DFT results

Calculations on Ti(OMe)4 adsorbed on Si(111), with one H on each top Si atom (coverage 0.87 per nm², intact) with r2SCAN+rVV10 (remark: not checked against measurements; counts from the monomer, though the vapour can be largely dimers) yield a ΔE_ads (negative means binding) of -0.45 eV. With HSE06-D3//r2SCAN+rVV10, we obtain for AlMe2(OiPr) adsorbed on bare Si0.5Ge0.5(100), with buckled dimers (p(2×2)) (coverage 0.82 per nm², intact) (remark: the same calculation in r2SCAN+rVV10 missed its lab check; one random arrangement of the alloy; counts from the monomer, though the vapour can be largely dimers; at best metastable, as a reacted form is lower in r2SCAN+rVV10) a ΔE_ads (negative means binding) of -2.73 eV.